First-principles data

Crystal & Space group & System & Theory & Remark & Result \\
\hline
Au7Ag6 & R-3m & (10-11) surface, 4.6 Å film & DFT-PBEsol & doubtful: the k-mesh, or the interpolation on it, may be too coarse & average DOS within approximately ±0.2 eV of the Fermi level 0.249 states/eV per atom \\
Ir$_{4}$Zn$_{5}$ & - & (110)-oriented film, about 11 Å thick ({100} on the underlying cubic axes), with Cd for the outermost Zn & DFT-HSE06 & - & computed band gap 0.0 eV \\
TiV3Rh4 & I4/mmm & - & MACE-MPA-0 (machine-learned potential) & - & E$_{form}$ -0.4 eV/atom \\
Y$_{4}$PtAu$_{3}$ & Pmm2, #25 & zinc replacing gold (site 1 of 3), 1 in 12 & SG4 & doubtful: it includes the strain energy of another functional's geometry & energy of substitution 1.0 eV \\
ZrAuCu & - & (100)-oriented film, about 8 Å thick, with Ti for the outermost Au & DFT-PBEsol & - & average DOS within approximately ±0.2 eV of the Fermi level 1.037 states/eV per atom; spin polarisation of the electronic states near the Fermi level 2.04 %; maximum spin magnetic moment on a single atom 0.100 Bohr magnetons \\
PtAu3 & Pmmm & (110) surface, 9.3 Å film & DFT-PBEsol & - & surface energy σ 1.2 J m-2 \\
Ga$_{3}$BNP$_{3}$ & Amm2, #38 & neutral phosphorus monovacancy (next to 2 B), 32-atom cell & DFT-HSE06 & - & computed largest E$_{g}$ near the Fermi energy 0.696 eV; computed E$_{LUMO}$ − E$_{HOMO}$ 0.000 eV \\
TaPtAl & F$\bar{4}$3m, #216 & - & DFT-r2SCAN & - & a-axis length 6.035 Å \\
Pb$_{8}$Sn$_{2}$Se$_{6}$TeS$_{3}$ & Pm, #6 & - & MN15 & doubtful: it includes the strain energy of another functional's geometry & mixing enthalpy with respect to R3m Pb$_{4}$SnSe$_{3}$Te$_{2}$ and R3m Pb$_{4}$SnSe$_{3}$S$_{2}$ 8.230 meV per atom \\
FeCo$_{3}$Ga$_{2}$ & P$\bar{3}$m1, #164 & - & DFT-HSE06 & - & average DOS within approximately ±0.4 eV of the Fermi level 0.475 states/eV per atom; spin polarisation of the electronic states near the Fermi level -46.13 %; maximum spin magnetic moment on a single atom 3.262 Bohr magnetons \\
Zr$_{2}$CrIr$_{2}$CuAl$_{2}$ & P$\bar{4}$m2, #115 & indium replacing iridium (site 2 of 2), 1 in 8 & MACE-MPA-0 (machine-learned potential) & - & energy of substitution 2.4 eV \\
Pt5Al & P-62m & neutral Al vacancy, 36-atom cell & DFT-HSE06 & - & average DOS within approximately ±0.4 eV of the Fermi level 0.805 states/eV per atom \\